Computed values

CaMgBi₂ (No. 129) was studied in r2SCAN+rVV10, where its nearest neighbours (Mg–Bi) equals 2.97 Å, its nearest neighbours (Bi–Bi) equals 3.21 Å and its nearest neighbours (Ca–Bi) equals 3.39 Å.
C₂₀H₂₆CoF₈N₄O₁₀ (No. 2) was studied in r2SCAN+rVV10, where its distance to the next valence band of its spin equals 0.04 eV and its distance to the valence top of the other spin equals 0.66 eV.
Within r2SCAN, Y2Ni3CuSi4 (P-4m2) is found to have an elastic constant (C11) of 260 GPa, an elastic constant (C12) of 58.2 GPa, an elastic constant (C13) of 109 GPa, an elastic constant (C33) of 230 GPa, an elastic constant (C44) of 93.1 GPa and an elastic constant (C66) of 59.3 GPa.
Within r2SCAN+rVV10 shifted to the HSE06 gap, C₈H₈Br₂CdN₂S₂ (No. 2) is found to have an onset of direct absorption at 1 per μm of 3.83 eV, a calculated onset above band gap of 0.06 eV, an onset of direct absorption at 10 per μm of 4.40 eV, a direct absorption at 589 nm of 0.00 per μm and an efficiency of an ideal solar cell 0.5 μm thick by direct absorption of 0.2 %.
CsAl(NH₂)₄ (No. 85) was studied in r2SCAN+rVV10, where its electrons per atom (filled shells, Cs 5p) equals 5.9, its band centre from the valence band top (filled shells, Cs 5p) equals -7.59 eV, its electrons per atom (filled shells, Al 3p) equals 1.0, its band centre from the valence band top (filled shells, Al 3p) equals -3.48 eV, its electrons per atom (filled shells, N 2p) equals 4.5 and its band centre from the valence band top (filled shells, N 2p) equals -3.25 eV.
Within r2SCAN, CaAg₂Al₅ (No. 71) is found to have an absorption of a small sphere in water (400 to 700 nm) of 9.2 μm²/μm³ and an absorption of a small sphere in water (700 to 1350 nm) of 4.4 μm²/μm³.
CdSnAsP (No. 9) was studied in r2SCAN+rVV10 shifted to the HSE06 gap, where its calculated onset above band gap equals 0.15 eV, its onset of direct absorption at 10 per μm equals 2.02 eV, its direct absorption at 589 nm equals 12 per μm and its efficiency of an ideal solar cell 0.5 μm thick by direct absorption equals 21.7 %.
Rb₃CeAc₂S₆ (No. 12) was studied in r2SCAN+rVV10, where its other spins edge below the valence band top equals 2.01 eV and its other spins edge above the conduction band bottom equals 0.05 eV.
Ni2CuAl2 (C2/c) was studied in r2SCAN, where its interband ε2 (3 eV) equals 13 and its interband ε2 (5 eV) equals 10.
Ga₅P₃Te₂S (No. 25) was studied in r2SCAN, where its elastic constant (C11) equals 124 GPa, its elastic constant (C12) equals 15.8 GPa, its elastic constant (C13) equals 37.6 GPa, its elastic constant (C22) equals 143 GPa, its elastic constant (C23) equals 39.2 GPa and its elastic constant (C33) equals 89.3 GPa.
Mn6Zn2CN (P4/mmm) was studied in r2SCAN + SOC, where its magnetic anisotropy constant equals -1.06 MJ/m³, its magnetic anisotropy energy equals -0.14 meV per magnetic atom and its spin magnetisation equals 0.54 T.
Within r2SCAN, Nb₂PdSi₂ (No. 12) is found to have an interband ε2 (3 eV) of 15 and an interband ε2 (5 eV) of 11.
Within r2SCAN, K₂Pd(NO₃)₄ (No. 14) is found to have a nearest neighbours (N–O) of 1.23 Å, a nearest neighbours (Pd–O) of 2.00 Å and a nearest neighbours (K–O) of 2.75 Å.
Within r2SCAN, Hf₅MoN₆ (No. 12) is found to have a volume of 11.4 Å³ per atom.
In2Te3 (Cc) was studied in GW (G0W0@r2SCAN), where its calculated band gap equals 1.41 eV. Measurements on In2Te3 (α, F-43m) find a band gap of 1.12 eV (300 K, electrical).
Within r2SCAN+rVV10, Ba₂BiAlTe₅ (No. 36) is found to have a bulk over shear modulus of 2.14, a longitudinal sound speed of 3.01 km/s, a transverse sound speed of 1.61 km/s, a mean sound speed of 1.80 km/s, a Debye temperature of 163 K and a minimum lattice thermal conductivity of 0.32 W/(m K).